- fluorinated MgO(111), with 13.1 bridging F per nm², recoil ejection of F from the surface, 9.176 eV F recoil perpendicular to and away from the surface, outermost site, 3 F–Mg surface bonds, cell area 0.91 nm², 0 K, one run: r2SCAN molecular dynamics (remark: the fragment may still share charge with the slab where its flight was stopped) restoring force on the fluorine atom at t = 5.68 fs 3.11 eV/Å, restoring force on the fluorine atom at t = 11.91 fs 3.60 eV/Å, restoring force on the fluorine atom at t = 17.83 fs 3.05 eV/Å, restoring force on the fluorine atom at t = 26.1 fs 2.28 eV/Å, restoring force on the fluorine atom at t = 35.95 fs 1.57 eV/Å, restoring force on the fluorine atom at t = 45.47 fs 0.90 eV/Å
- H-terminated Si(100)-(2×1) (one H per dimer atom) after addition of 0.8 HF per nm², recoil ejection of F from the surface, 1.18 nm² slab at 0 K, outermost F with 1 bond to substrate Si, launched at 7.33 eV along the outward normal, single run: r2SCAN molecular dynamics restoring force on the fluorine atom at t = 75.3 fs 0.19 eV/Å
- (100)-oriented Si$_{0.5}$Ge$_{0.5}$ (2×1 reconstruction, starting termination of one H per dimer atom, subsequent HF uptake of 1.6 nm⁻²), recoil ejection of F from the surface, T = 0 K, cell area A = 1.22 nm², E$_{recoil}$ = 7.8 eV, outward and ⊥ surface, F bound to 1 surface Si, height −0.23 Å relative to the topmost atom, single trajectory: r2SCAN molecular dynamics restoring force on the fluorine atom at t = 6.25 fs 3.70 eV/Å, restoring force on the fluorine atom at t = 13.4 fs 3.22 eV/Å, restoring force on the fluorine atom at t = 20.38 fs 2.61 eV/Å, restoring force on the fluorine atom at t = 30.88 fs 1.92 eV/Å, restoring force on the fluorine atom at t = 42.88 fs 0.94 eV/Å, restoring force on the fluorine atom at t = 56.38 fs 0.51 eV/Å